Calculated properties

DFT-r2SCAN gives a Mn2Fe3(20-1) slab (space group C2/c, #15) (remark: on (20−1), next to Fe and Mn) a r2SCAN dissociative adsorption energy of NH3 (adjacent fragments) of -1.24 eV.
DFT-r2SCAN gives a Li3Ca2(0001) slab (space group R-3m, #166) (remark: on (0001), next to Ca and Li) a r2SCAN dissociative adsorption energy of NH3 (adjacent fragments) of -2.12 eV.
DFT-r2SCAN gives a Ti4NbN5(001) slab (space group I4/m, #87) (remark: on (001), N next to Nb, H to N) a r2SCAN dissociative adsorption energy of NH3 (adjacent fragments) of -0.11 eV.
DFT-r2SCAN predicts that a La5Bi4Se(010) slab (space group Immm, #71) (remark: on (010), nearest to La) has a r2SCAN dissociative adsorption energy of NH3 (adjacent fragments) of -0.97 eV.
DFT-r2SCAN gives a Sr2InAl3(001) slab (space group Cm, #8) (remark: on the SrAl side of (001), N next to Sr, H to Al) a r2SCAN dissociative adsorption energy of NH3 (adjacent fragments) of -1.01 eV.
DFT-r2SCAN gives a LiGa(111) slab (space group Fd-3m, #227) (remark: on (111), N next to Li, H to Ga) a r2SCAN dissociative adsorption energy of NH3 (adjacent fragments) of -0.32 eV.
DFT-r2SCAN predicts that a GdSn2(010) slab (space group Cmcm, #63) (remark: on the Gd side of (010), next to Gd) has a r2SCAN dissociative adsorption energy of NH3 (adjacent fragments) of -1.17 eV.
DFT-r2SCAN predicts that the (001) surface of Li4MgHg (space group P21/m) (remark: on (001), N next to Li, H to Li and Mg) has a r2SCAN dissociative adsorption energy of NH3 (adjacent fragments) of -1.75 eV.